DFT results

| Compound | Space group | System | Theory | Remark | Isotropic ¹⁷⁷Hf hyperfine coupling a [MHz] | Axial ¹⁷⁷Hf hyperfine coupling b (A∥ = a + 2b) [MHz] |
|---|---|---|---|---|---|---|
| monoclinic HfO2 | P21/c | Na on Hf's site, charge -2, spin 1/2, about C1 symmetry, nucleus: Hf with 7 O at 2.05 to 2.23 Å, 3.16 Å from the atom with the most spin | r2SCAN on HSE06 geometries | this charge is never the stable one; the isotropic part lacks core polarization | -5.17 | -0.23 |